Simulation summary

Cd₅Zn₂Se₇ (#160), substitutional Bi on the Se site (site 3 of 7), 1 in 21
functional: PET-OMat-S+D3(BJ) (machine-learned potential)
energy of substitution: 2.26 eV

Ga₅AlAs₅Sb (#6), substitutional Pb on the Al site, 1 in 4
functional: MACE-MPA-0 (machine-learned potential)
energy of substitution: 1.44 eV

Ni4Cu3Al (Pmm2), neutral Cu vacancy (site 3 of 3), 32-atom cell, from the pure elements
functional: DFT-HSE06
remark: doubtful: it includes the strain energy of another functional's geometry
E_form: 1.26 eV

MgRhSi₂ (#63), (010) face, 13.4 Å film
functional: DFT-HSE06
electronic DOS in a window of about ±0.2 eV centered on the Fermi energy: 0.226 states/eV per atom

Y₂IrNi (#11)
functional: DFT-r2SCAN
a: 5.616 Å
unit-cell parameter b: 4.068 Å
cell length c: 7.774 Å
mass density: 8.545 g/cc
mean nearest-neighbor separation: 2.717 Å
conventional unit-cell parameter β: 110.3 degrees

Sn₂SSe₃ (#156)
functional: r²SCAN+D3(BJ)
a: 3.784 Å
cell length c: 24.60 Å

Cd2Hg2ZnSe5 (I-4m2)
functional: HISS
computed largest spacing between adjacent energy levels near the Fermi level: 1.153 eV
computed gap between the highest occupied and lowest unoccupied levels: 1.153 eV

Na₂Li₂HfO₄ (#12), (001) face, 18.4 Å film
functional: DFT-PBEsol
ionisation energy: 4.17 eV

Y₄AgZn (#123), neutral Y on the Zn site, 24-atom cell, from the pure elements
functional: PET-MAD-S 1.6 (machine-learned potential)
remark: doubtful
E_form: 1.76 eV

CoPt₂Cu₂ (#166)
functional: EAM (force field)
remark: without LO-TO splitting
ω_max(Γ): 251 cm⁻¹

HfCr₂Al₅ (#12), substitutional Y on the Hf site, 1 in 4
functional: PBEsol+DMFT
highest long-lived on-site d-electron moment in the paramagnetic (PM) phase: 3.193 μB
largest equal-time local magnetic moment of any d shell: 3.514 μB

thortveitite-type Sc₂Ge₂O₇ (#12)
functional: DFT-HSE06
a: 6.544 Å
unit-cell parameter b: 8.719 Å
cell length c: 4.923 Å
conventional unit-cell parameter β: 102.7 degrees

In3Al5P8 (R3m), Ti substituting for Al (site 4 of 5), 1 in 20
functional: GAM
remark: doubtful: it includes the strain energy of another functional's geometry
energy of substitution: 0.40 eV

ZnAl (P4/mmm), Cd substituting for Zn, 1 in 16
functional: vdW-DF-C09
remark: doubtful: it includes the strain energy of another functional's geometry
energy of substitution: 0.43 eV

HgZn3O4 (Pmn21)
functional: DFT (LDA)
computed largest spacing between adjacent energy levels near the Fermi level: 0.688 eV

Ti2N2O (Cmc21)
functional: DFT (LDA)
θ_D from elastic constants: 390.7 K

K₂PtTe₂ (#71)
functional: PET-OMAD-S (machine-learned potential)
V/N: 31.8 Å^3/atom

scheelite SrWO₄ (#88), substitutional Sc on the W site, 1 in 10
functional: HSEsol
computed largest spacing between adjacent energy levels near the Fermi level: 2.733 eV
computed gap between the highest occupied and lowest unoccupied levels: 2.466 eV
net μ_spin per cell: 3 μB
maximum spin magnetic moment on a single atom: 0.862 μB

pyrochlore Ca₂Ru₂O₇, substitutional Li on the Ca site, 1 in 8
functional: DFT-PBEsol
electronic DOS in a window of about ±0.4 eV centered on the Fermi energy: 0.685 states/eV per atom

HfAuZn₄ (#191), (112̄0) face, 4.3 Å film
functional: DFT-HSE06
electronic DOS in a window of about ±0.2 eV centered on the Fermi energy: 0.469 states/eV per atom

Ta₂Mo₂S₅Se₃ (#156), neutral vacant Se site (site 2 of 3), 48-atom cell
functional: HSE06+D3(BJ)
remark: doubtful: the cells may differ in a second way, such as a distortion that only some of them made, so their differences needn't come from the stated change
electronic DOS in a window of about ±0.4 eV centered on the Fermi energy: 0.306 states/eV per atom

ZrNb₄VN₆ (#146)
functional: DFT-HSE06
electronic DOS in a window of about ±0.4 eV centered on the Fermi energy: 0.245 states/eV per atom

TaNbO₅ (#26)
functional: WC
remark: doubtful: it includes the strain energy of another functional's geometry
formation enthalpy: -2.70 eV per atom

TaWS2Se2 (R3m)
functional: BEEF-vdW
electronic DOS in a window of about ±0.4 eV centered on the Fermi energy: 0.365 states/eV per atom